Computed values

| Formula | Case | Functional | Remark | Result |
|---|---|---|---|---|
| amorphous InGaZnO4 (a-InGaZnO4) | Zn atom (bonded to 3 O and 1 H; to 4 O without the defect; 1.99 Å from the defect) at an O vacancy holding one H (charge +1; as H on metal; the missing O was bonded to 1 In and 3 Zn; nearest metals Zn at 1.8 Å, Zn at 2.0 Å, In at 2.2 Å, Zn at 2.6 Å and Ga at 3.3 Å) | LAK on r2SCAN geometries | such values missed their lab check; a learned potential made the glass | quadrupole coupling C_Q of ⁶⁷Zn 36.5 MHz |
| the gas-phase dissociative ionization e⁻ + SiMe3(CH2tBu) → SiMe3⁺ + CH2tBu + 2 e⁻ | - | PBE0-D3(BJ)//ωB97X-D3(BJ) | not checked against measurements | thermochemical threshold energy at 0 K 9.82 eV |
| O-site vacancy in amorphous quaternary In–Ga–Zn–O, In:Ga:Zn = 1:3:6 | N = 154 atoms, sample 3, EF − E_CBM = 0, with respect to ½O2 | HSE06 | a learned potential made the glass; not checked against measurements | lowest formation energy plus long-range migration barrier (charge +2) 4.53 eV |
| substrate-free HfO2 film 4 cation layers thick, cut parallel to the (110) plane of the non-polar Pbcn crystal | planes indexed using lattice constants 4.9, 5.7, 5.2 Å, after adsorption of 2 H2O on each face of the 39 Å² cell | r2SCAN+rVV10 | this method missed its lab check | surface energy (mean of both faces, relative to the crystal and free H2O at 0 K) 0.07 J/m²; energy change from the bare film (per H2O taken up, negative if favorable) -2.133 eV |
| ion-pair production in the gas phase (e + Ta(O)H2 → Ta(O)H⁺ + H⁻ + e) | - | PBE0-D3(BJ)//ωB97X-D3(BJ) | not checked against measurements; a ground state's spin is unsure | thermochemical threshold energy at 0 K 10.38 eV |
| 6-atom Ag nucleus on a Ta(110) substrate | unreacted on the surface | PBEsol | the same calculation in r2SCAN+rVV10 missed its lab check | energy of the heaped or upright form less the flat-lying form 1.00 eV |
| Si on W's site in amorphous W2N | mean over sites | PBEsol on r2SCAN geometries | not checked against measurements; a learned potential made the glass; some hops end in hardly any well; sites were chosen for an easy hop of the host's atom | barrier to hop into a neighbouring W vacancy 1.25 eV |
| reaction H2* + Cl* → HCl* + H* on Ir(111) precovered with 5.8 I per nm² | simulation cell of 1.03 nm² in the surface plane | rev-vdW-DF2 | this method missed its lab check on clean surfaces' barriers; it binds differently on the clean surface; the clean surface's value is doubtful | energy of the transition state less that on the clean surface, both relative to the gas 0.44 eV |
| platinum interstitial embedded in the layer of an unsupported 2H-WSe2 monolayer | - | rev-vdW-DF2 | the same atoms are lower as another defect; not checked against measurements | binding energy of the free neutral atom to the sheet (positive if bound) 1.69 eV |
| amorphous Al2O3 with 7.2 OH/nm² | reaction AlMe3 → AlMe2* + Me* (AlMe3 = trimethylaluminium) at a full inhibitor layer of acetic acid (bound by AcOH + OH* → C2H3O2* + H2O; 5.4 per nm²), less one molecule per cell,, lateral cell area: 1.11 nm² | r2SCAN+rVV10 | not checked against measurements; from a constrained structure, not a true saddle; one patch of a glass that a learned potential made; the reference layer relaxed to a lower form; the slab has a lower form | transition-state energy (relative to the separated reactants) 0.95 eV; activation barrier (from the adsorbed state) 2.46 eV; shift of the transition-state energy by the inhibitor (inhibited less uninhibited surface, each at its best site) 2.25 eV |
| CN⁺ + CN + 2e⁻ channel in electron ionization of gaseous C2N2 | parent molecule: cyanogen | PBE0-D3(BJ)//ωB97X-D3(BJ) | - | thermochemical threshold energy at 0 K 20.15 eV |
| gaseous AuCl(NH3) | name: amminechlorogold | binary-encounter-Bethe (BEB) theory on Hartree-Fock orbitals with an ωB97M-V threshold | not checked against measurements; Hartree-Fock's electronic state may differ from DFT's | peak total electron-impact ionization cross section 13.2 Å²; electron energy at the peak of the ionization cross section 72 eV |